compound; space group; system; theory; remark; result
β-gallium telluride; -; Lu-on-Te substitution (Lu_Te), Lu doping level: 6.25%; r²SCAN+D3(BJ); -; computed energy of the lowest unoccupied state relative to the highest occupied state 0.000 eV
Ag4Cu3Al; R3m, no. 160; -; GGA-PBEsol; -; compression modulus 128 GPa
(010) CuPdBiSe3 surface; P2_12_12_1, no. 19; slab thickness = 7.9 Å; rMS-RPBEl; -; VBM depth below vacuum 5.0 eV
cubic BaZrO3; Pm-3m; Li substituting for Zr, 1 in 8; GGA-PBEsol; doubtful: the moment doesn't fit the electron count, so bands are partly filled on this k-mesh; "cell spin magnetic moment 2.347 μ_B; maximum atom-resolved spin moment 0.308 μ_B"
HfTi2Te6; P-31m, no. 162; nanosheet, 2-layer slab; HISS; -; near-Fermi-level density of states (DOS, window half-width ≈ 0.2 eV) 0.207 states/eV per atom
RbK2Bi; P-6m2, no. 187; -; r²SCAN; -; formation enthalpy -0.5 eV/atom
YIrAsO; P4/nmm; -; r²SCAN; -; near-Fermi-level density of states (DOS, window half-width ≈ 0.4 eV) 0.285 states/eV per atom
(10-10) Pd2Ga2Al surface; P-3m1, no. 164; slab thickness = 11.0 Å; r²SCAN; -; near-Fermi-level density of states (DOS, window half-width ≈ 0.2 eV) 0.370 states/eV per atom
HfCrAl4; Pmma, no. 51; Sc-on-Hf substitution (Sc_Hf), Sc doping level: 12.5%; GGA-PBEsol; -; "near-Fermi-level density of states (DOS, window half-width ≈ 0.4 eV) 0.569 states/eV per atom; spin polarisation of the electronic states near the Fermi level -9.14 %; cell spin magnetic moment 9.161 μ_B; maximum atom-resolved spin moment 1.253 μ_B"
vanadium diselenide; R3m, no. 160; -; r²SCAN+rVV10; -; maximum atom-resolved spin moment 1.117 μ_B
Ti2CoGa; P4/mmm, no. 123; -; GGA-PBEsol; -; θ_D from the mean sound velocity 388.9 K
(110) Cs3BAs2 surface; C2/c, no. 15; slab thickness = 13.5 Å; LDA; -; E_vac − E_CBM 1.6 eV
(110) TaPt surface; P4/nmm, no. 129; slab thickness = 11.8 Å; HSE12s; doubtful: it includes the strain energy of another functional's geometry; surface energy 2.3 J m-2
Cr2FeGaN; P4/mmm, no. 123; neutral Fe vacancy (V_Fe), 30-atom simulation cell, with respect to the elemental phases; r²SCAN+rVV10; -; E_form -0.3 eV
SnGe2SSe2; P1, no. 1; neutral S-on-Se antisite defect (S_Se) (site 4 of 4), supercell size: 36 atoms; LDA; doubtful: the k-points may have missed a band edge, or a crossing of bands; computed energy of the lowest unoccupied state relative to the highest occupied state 0.112 eV
(100) YRh2B2C surface; I4/mmm, no. 139; slab thickness = 7.5 Å; r²SCAN+SOC; -; near-Fermi-level density of states (DOS, window half-width ≈ 0.2 eV) 0.301 states/eV per atom
YSi3; I4/mmm; Mn substituting for Y (17-fold site), 1 in 8; r²SCAN; -; "unit-cell parameter a 7.178 Å; lattice parameter c 10.84 Å; average distance from the dopant site to its 17 nearest neighbors 3.271 Å; relative change in volume per atom -1.110 %"
Co2AlSi2; P-3m1, no. 164; Ti-on-Al substitution (Ti_Al), 1 out of 6; PET-OMAD-S (machine-learned potential); -; substitution energy 0.0 eV
ordered VSe0.25S0.75; Pm, no. 6; -; r²SCAN; -; volume 14 A^3/atom
NiGe; P4/nmm; (001) surface, 4.8 Å film; GGA-PBEsol; doubtful: the k-mesh, or the interpolation on it, may be too coarse; vacuum work function 4.5 eV
Sc6SbAs3S2; P-1; neutral As vacancy (site 1 of 2), 36-atom cell, from the pure elements; r²SCAN; -; E_form 3.8 eV
(11-20) Ag3Al surface; R-3m, no. 166; slab thickness = 4.3 Å; r²SCAN; -; vacuum work function 4.4 eV
CrNi5Zn4; P4/mmm; (110) surface, 5.5 Å film; r²SCAN+rVV10; -; "spin polarisation of the electronic states near the Fermi level 29.42 %; maximum atom-resolved spin moment 3.579 μ_B"
Hf3Te2; I4/mmm, no. 139; Ti-on-Hf substitution (Ti_Hf) (10-fold site), Ti doping level: 16.7%; N12; -; near-Fermi-level density of states (DOS, window half-width ≈ 0.4 eV) 0.665 states/eV per atom